First-principles data

formula  symmetry  system  theory  remark  result
(110)-oriented rock-salt USb surface  -  8.6 Å slab  DFT-PBEsol  -  workfunction 3.8 eV
B3Si  Imma  O substituting for B (site 2 of 4), 1 in 48  DFT-HSE06  -  ΔE_sub 1.9 eV
NbNi₃  R-3m, #166  -  DFT-HSE06  -  density of states within about 0.4 eV of the Fermi energy 0.401 states/eV per atom
In₅AlSb₆  P3m1, #156  Te_{Sb} (site 4 of 6), 1/18 substitution  DFT (LDA)  doubtful: it includes the strain energy of another functional's geometry  ΔE_sub 0.2 eV
(010)-oriented Sc₂Zr₂O₇ surface  C2/m, #12  4.4 Å slab  HSE12  doubtful: it includes the strain energy of another functional's geometry  surface energy 1.2 J/m2
CsLa₂CuSe₄  Cmcm, #63  Laᵢ×, relative to the pure elements, supercell of 32 atoms  MACE-MPA-0 (machine-learned potential)  -  defect formation energy 1.4 eV
ordered InAs₀.₂₅Sb₀.₇₅  Pmm2, #25  V_{As}×, relative to the pure elements, supercell of 32 atoms  DFT-r2SCAN  -  defect formation energy 2.8 eV
Ba₂VO₄  P2₁/c, #14  Se_{O} (site 3 of 4), 1/16 substitution  vdW-DF-cx  doubtful: it includes the strain energy of another functional's geometry  ΔE_sub 3.2 eV
Cu3Au-type Ni3Sn  -  rhenium substitutional on tin, sublattice concentration 1/8  DFT-HSE06  -  density of states within about 0.4 eV of the Fermi energy 0.365 states/eV per atom
(100)-oriented HgTl₄S₂ surface  P-1, #2  15.5 Å slab  vdW-DF-C09  doubtful: it includes the strain energy of another functional's geometry  surface energy 0.4 J/m2
Tl2O2ClBr  Pmm2  sheet, 1 layer  rVV10  doubtful  orientationally averaged effective hole mass (harmonic average) 0.761 m₀
SrCaZnAs₂  Cmc2₁, #36  -  PET-MAD-S 1.6 (machine-learned potential)  -  ΔHf -1.2 eV per atom
K₂Li₂SeTe  P4mm, #99  Te_{Se}×, relative to the pure elements, supercell of 48 atoms  r2SCAN+D4+SOC  doubtful: it includes the strain energy of another functional's geometry  defect formation energy 0.4 eV
(101)-oriented Mg₂GeSe₄ surface  I-42m, #121  10.5 Å slab  DFT-r2SCAN  -  surface energy 0.4 J/m2
PtNb₂S₄Se₂  C2/m, #12  -  GFN1-xTB (tight binding)  -  density of states within about 0.4 eV of the Fermi energy 0.456 states/eV per atom
Ga₂S₂Te  -  Bi_{Te} in a sheet, 1/12 substitution  HSE12s  -  workfunction 5.4 eV
Sc₆InN₇  I4/mmm, #139  O_{N} (site 2 of 4), x_O = 7.14%  DFT (LDA)  -  theoretical HOMO-LUMO gap 0.000 eV
Zn₂SiGeP₄  I-4, #82  -  AK13  -  electron band mass 0.63 m₀
HfZr₄Se₇Te₃  P3m1, #156  -  HSEsol+SOC  doubtful: the average over energy may be far from the value at the Fermi level itself, and can even change the other way  density of states within about 0.4 eV of the Fermi energy 0.169 states/eV per atom
Rb₂CuAuCl₂Br₄  I4/mmm, #139  -  r2SCANh  -  theoretical VBM–CBM gap 0.9 eV
VSnSe₄  C2/m, #12  2D slab, N = 2 layers  r2SCAN+D3(BJ)  -  density of states within about 0.2 eV of the Fermi energy 0.342 states/eV per atom; degree of spin polarisation around EF 71.12 %; maximum local spin moment 1.371 μ_B
(001)-oriented TiPt₄ surface  Imma, #74  14.0 Å slab  DFT-PBEsol  -  density of states within about 0.2 eV of the Fermi energy 0.892 states/eV per atom
FeCo₄Pt  -  (10-10)-oriented slab, with a thickness of about 10 Å  DFT-PBEsol  -  workfunction 4.4 eV
ZrPdIn2  P4/mmm  (110) surface, 9.1 Å film  MVS  -  density of states within about 0.2 eV of the Fermi energy 0.591 states/eV per atom
(100)-oriented ScNbCo₂Sb₂ surface  Pmn2₁, #31  10.5 Å slab  DFT-r2SCAN  -  ionisation energy 4.1 eV
Ga₄AlBN₄Bi₂  Cm, #8  -  MACE-MPA-0 (machine-learned potential)  doubtful: it relaxed to a cell whose proportions differ from the given one's by over 8%  ω_max(Γ) of the simulation cell 1501 cm-1
stannite-type Cu₂ZnGeSe₄  -  Mn_{Ge}, 1/4 substitution  DFT-r2SCAN  doubtful: the moment doesn't fit the electron count, so bands are partly filled on this k-mesh  total spin moment ms of the cell 3.148 μ_B; maximum local spin moment 4.098 μ_B
ZnGeN2  R3m  neutral N vacancy (next to 3 Ge and 1 Zn), 28-atom cell, from the pure elements  LAK  doubtful: it includes the strain energy of another functional's geometry  defect formation energy 3.0 eV
(110)-oriented ordered Ta₀.₂₅Nb₀.₇₅Ru surface  P4/mmm, #123  8.6 Å slab  HSE12s  -  workfunction 4.7 eV
Y2SbTe  R-3m  -  r2SCAN-L  -  theoretical VBM–CBM gap 0.0 eV
(10-10)-oriented RhAl₂ surface  P-62m, #189  12.3 Å slab  DFT-HSE06  doubtful: it includes the strain energy of another functional's geometry  surface energy 1.9 J/m2
(100)-oriented LaCu₂GaSn surface  P4/nmm, #129  8.7 Å slab  DFT-r2SCAN  -  mean nearest-neighbor separation 2.650 Å; slab thickness between the outermost nuclei 7.370 Å; minimum interatomic distance 2.451 Å